Calculated properties

| compound | case | method | remark | increase in s-electron count within the atomic sphere relative to the same atom without the defect |
|---|---|---|---|---|
| amorphous InGaZnO4 cooled from the melt at 3 K/ps | Ga atom (with a share of the trapped electrons; neighbours O at 1.88, 1.90, 1.98 and 2.01 Å; nearest metal In at 2.62 Å; 4.37 Å from the defect) at interstitial H (charge -1; as a hydroxyl; nearest metals Ga at 2.2 Å, In at 2.5 Å, Zn at 2.6 Å, Ga at 2.7 Å and Ga at 2.8 Å) | DFT (r2SCAN) | a learned potential made the glass; it may ionize in a larger cell; metals trap two of the electrons, and in HSE06 such forms are almost never as stable as charge +1; includes a lasting rearrangement of the glass | 0.06 |